Calculated properties

Task: estimate the r2SCAN+rVV10 result for rhombohedral intermetallic Li<sub>4</sub>Mg (space group R-3m, no. 166).
Answer: heat of formation -0.01 eV/atom

Task: estimate the DFT-r2SCAN result for orthorhombic La<sub>5</sub>Sb<sub>4</sub>Te (space group Immm, no. 71).
Answer: heat of formation -1.63 eV/atom

Q: What does DFT-r2SCAN give for Fe2As (space group P4/nmm)?
A: The heat of formation is -0.03 eV/atom.

Q: What does r2SCAN+rVV10 give for Cu2ZnSnTe2Se2 (space group C2)?
A: The heat of formation is -0.34 eV/atom.

Q: What does DFT-r2SCAN give for monoclinic LaAlGe<sub>2</sub>O<sub>7</sub> (space group P2<sub>1</sub>/c, no. 14)?
A: The heat of formation is -2.66 eV/atom.

Q: What does DFT-r2SCAN give for orthorhombic indium vanadium technetium oxide (In<sub>12</sub>V<sub>3</sub>TcO<sub>28</sub>) (space group Imm2, no. 44)?
A: The heat of formation is -1.94 eV/atom.

Task: estimate the DFT-HSE06 result for hexagonal barium tin oxide (BaSn<sub>3</sub>O<sub>4</sub>) (space group P-62c, no. 190).
Answer: heat of formation -1.69 eV/atom

Task: estimate the DFT-r2SCAN result for trigonal bismuth titanium ruthenium oxide (BiTiRuO<sub>6</sub>) (space group P312, no. 149).
Answer: heat of formation -1.91 eV/atom